At the GAM level, the (001) surface of Y2OS2 [P21/c] (10.1 Å film) shows a computed direct band gap of 2.797 eV. At the sX-LDA level, InSb₂Se (010) [P1̄] (7.0 Å thick film) shows an E_vac − E_CBM of 3.9 eV.